{"compound": "α-quartz SiO₂(0001), geminal silanol density 9.7 nm⁻²", "system": "band of the bend of OH bonded to Si (mixed with the symmetric Si-O stretch of OH bonded to Si; the lower in wavenumber of 2 such; one mode per cell) at the reacting site after the step O-H* + HfCl4 → O-HfCl3* + HCl, A_cell = 1.4 nm²", "method": "r2SCAN+rVV10", "remark": "such values missed their lab check in r2SCAN+rVV10; the product may have lower forms; less sure, as it couples to atoms that were held", "ν̃_harm [cm⁻¹]": 857}